Calculated properties

Compound & Space group & Functional & Result \\
\hline
HfNi4P2 & P42/mnm & r2SCAN & mean Bader effective charge Q$_B$ of Hf 1.83 e; mean Bader effective charge Q$_B$ of Ni -0.03 e; mean Bader effective charge Q$_B$ of P -0.85 e \\
Sc6AsTe3S2 & C2/m & r2SCAN & mean Bader effective charge Q$_B$ of Sc 1.57 e; mean Bader effective charge Q$_B$ of As -1.96 e; mean Bader effective charge Q$_B$ of Te -1.33 e; mean Bader effective charge Q$_B$ of S -1.75 e \\
VHI$_4$ & C2/c & r²SCAN+U+rVV10 & mean Bader effective charge Q$_B$ of V 1.42 e; mean Bader effective charge Q$_B$ of H 0.11 e; mean Bader effective charge Q$_B$ of I -0.38 e \\
Zr3Ti & Cmcm & r2SCAN & mean Bader effective charge Q$_B$ of Zr -0.09 e; mean Bader effective charge Q$_B$ of Ti 0.27 e \\
KRhNpSe$_3$ (potassium rhodium neptunium selenide) & P2$_1$/m & r²SCAN+rVV10 & mean Bader effective charge Q$_B$ of K 0.81 e; mean Bader effective charge Q$_B$ of Rh 0.04 e; mean Bader effective charge Q$_B$ of Np 1.79 e; mean Bader effective charge Q$_B$ of Se -0.88 e \\
Cu(C$_4$H$_4$N$_2$)(SCN) & P2$_1$ & r²SCAN+rVV10 & mean Bader effective charge Q$_B$ of Cu 0.72 e; mean Bader effective charge Q$_B$ of C 0.31 e; mean Bader effective charge Q$_B$ of N -0.95 e; mean Bader effective charge Q$_B$ of H 0.11 e; mean Bader effective charge Q$_B$ of S 0.13 e \\
CaRh$_3$Sb$_2$ (calcium rhodium antimonide) & C2/m & r2SCAN & mean Bader effective charge Q$_B$ of Ca 1.42 e; mean Bader effective charge Q$_B$ of Rh -0.57 e; mean Bader effective charge Q$_B$ of Sb 0.14 e \\
Fe$_2$RhSe$_4$ (iron rhodium selenide) & C2/m & r²SCAN+rVV10 & mean Bader effective charge Q$_B$ of Fe 0.83 e; mean Bader effective charge Q$_B$ of Rh 0.26 e; mean Bader effective charge Q$_B$ of Se -0.48 e \\
Gd$_2$(BO$_3$)F$_3$ & P2$_1$/c & r2SCAN & mean Bader effective charge Q$_B$ of Gd 2.31 e; mean Bader effective charge Q$_B$ of B 2.42 e; mean Bader effective charge Q$_B$ of O -1.54 e; mean Bader effective charge Q$_B$ of F -0.81 e \\
TiAuGa intermetallic & P6$_3$/mmc & r2SCAN & mean Bader effective charge Q$_B$ of Ti 1.34 e; mean Bader effective charge Q$_B$ of Au -1.47 e; mean Bader effective charge Q$_B$ of Ga 0.13 e \\
MoCo$_5$ intermetallic & P-62m & r2SCAN & mean Bader effective charge Q$_B$ of Mo 0.61 e; mean Bader effective charge Q$_B$ of Co -0.12 e \\
MoMnInC (molybdenum manganese indium carbide) & P-3m1 & r2SCAN & mean Bader effective charge Q$_B$ of Mo 0.77 e; mean Bader effective charge Q$_B$ of Mn 0.82 e; mean Bader effective charge Q$_B$ of In -0.15 e; mean Bader effective charge Q$_B$ of C -1.44 e \\